Simulation summary

1. SrScAuSe3 in P21/m: PET-OMAD-S (machine-learned potential) E_f -1.40 eV atom⁻¹
2. monoclinic Sn₄Si₇C in Pm: DFT-PBEsol E_f 0.31 eV atom⁻¹
3. monoclinic K₂PdZn₂Cl₈ in C2/m: PET-OMat-S (machine-learned potential) E_f -1.41 eV atom⁻¹
4. orthorhombic PbTi₂SnO₆ in Amm2: DFT-HSE06 E_f -2.41 eV atom⁻¹
5. rhombohedral Ru₃RhCo₃ in R3m: DFT-r2SCAN (remark: doubtful) E_f 0.16 eV atom⁻¹
6. tetragonal Rh₅Fe in P4/mmm: DFT-r2SCAN (remark: doubtful: it includes the strain energy of another functional's geometry) E_f -0.01 eV atom⁻¹
7. Cd2SnSSe2 in P-3m1: PET-MAD-S 1.6 (machine-learned potential) E_f -0.59 eV atom⁻¹
8. orthorhombic Ru₃B₂ in Imma: MACE-MPA-0 (machine-learned potential) E_f -0.06 eV atom⁻¹
9. tetragonal Sc₂GeO₂ in I4/mmm: DFT-PBEsol E_f -2.44 eV atom⁻¹
10. cubic Rb₂HgRuF₆ in Fm3̄m: DFT-r2SCAN E_f -2.20 eV atom⁻¹
11. tetragonal ordered Ca₃Si₀.₅Ge₀.₅O in P4/mmm: DFT-r2SCAN E_f -1.69 eV atom⁻¹
12. tetragonal MnZn₄Cd₂ in I4/mmm: MACE-MPA-0 (machine-learned potential) (remark: not the ground state) E_f 0.09 eV atom⁻¹
13. rhombohedral ordered Cd₀.₅Hg₀.₅S₀.₅Se₀.₅ in R3m: DFT-r2SCAN E_f -0.48 eV atom⁻¹
14. hexagonal YSnGe in P6₃/mmc: DFT-r2SCAN E_f -0.39 eV atom⁻¹
15. trigonal In₂Sb₇ in P3̄1m: DFT-PBEsol E_f 0.18 eV atom⁻¹
16. orthorhombic Pt₃MoSe₆Te₂ in Pmm2: PET-MAD-S 1.6 (machine-learned potential) (remark: doubtful: it includes the strain energy of another functional's geometry) E_f -0.13 eV atom⁻¹
17. rhombohedral HfPd₄Al₃ in R3̄m: DFT (LDA) (remark: doubtful: it includes the strain energy of another functional's geometry) E_f -0.83 eV atom⁻¹
18. cubic WLi₆ in Fm3̄m: optB88-vdW (remark: doubtful: a missing or small moment may come from starting with too little spin, or none) E_f 0.71 eV atom⁻¹
19. monoclinic Hg₃Zn₃Se₄Te₂ in Cm: PET-MAD-S 1.6+D3(BJ) (machine-learned potential) E_f -0.45 eV atom⁻¹
20. Ca2BiI in Imma: DFT-PBEsol E_f -1.21 eV atom⁻¹
21. rhombohedral ZnIn₂Se₄ in R3m: SevenNet-0+D3(BJ) (machine-learned potential) E_f -0.52 eV atom⁻¹
22. rhombohedral DyInCu₃Au in R3m: DFT-PBEsol E_f -0.36 eV atom⁻¹
23. tetragonal Mg₂Pd₅P₂ in P4/mmm: vdW-DF3-opt2 (remark: doubtful: it includes the strain energy of another functional's geometry) E_f -0.64 eV atom⁻¹
24. monoclinic Mg₂PbGeO₄ in Cm: DFT-r2SCAN E_f -1.82 eV atom⁻¹